DFT results

a pair of neutral Re and Hg atoms in vacuum (lowest electronic state found, head-on collision, vs. center-of-mass energy) was studied in scalar-relativistic r2SCAN (remark: not checked against measurements; lacks spin-orbit coupling, which matters here), where its distance of closest approach (at 1 eV) equals 2.325 Å, its distance of closest approach (at 3 eV) equals 2.118 Å, its distance of closest approach (at 10 eV) equals 1.847 Å, its distance of closest approach (at 30 eV) equals 1.572 Å and its distance of closest approach (at 100 eV) equals 1.272 Å. The reaction Ru(cymene)(chd) → Ru(cymene)* + chd* (Ru(cymene)(chd) = (1,3-cyclohexadiene)(p-cymene)ruthenium) on clean Ru(0001) (A = 1.01 nm² per cell) was studied in RPBE//r2SCAN+rVV10 (remark: r2SCAN+rVV10 missed its lab check on barriers; a higher saddle may lie on the way; crowded by its periodic images), where its transition-state energy (relative to the separated reactants) equals 1.60 eV and its largest barrier from a minimum on the path itself equals 0.38 eV. Within r2SCAN-D4/SMD//B3LYP-D4 with no outer waters, the aqueous equilibrium [Ce(H2O)8]³⁺ + C6H4O2²⁻ ⇌ [Ce(C6H4O2)(H2O)7]⁺ + H2O (ligand, in any protonation state: catecholate) (remark: the same calculation in ωB97M-V/SMD missed its lab check; the method's mean absolute error on like measurements is 8.8 log units; Ce's f orbital was held fixed, which can move it by several kJ/mol) is found to have a log10 of the binding constant at 25 °C of 25.1. Within B3LYP-D4/C-PCM with 12 explicit outer waters, the [Si(C6H5O2)2(OH)2] species in an aqueous medium (tetrahedral, singlet, ligand bound by 2 phenolic O, protonated at phenolic O ×2; ligand, in any protonation state: catecholate) is found to have a mean bond length from Si to the ligand's phenolic O of 1.644 Å, a mean bond length from Si to hydroxide of 1.622 Å, a number of hydrogen bonds donated to the outer waters of 4 and a number of hydrogen bonds accepted from the outer waters of 5.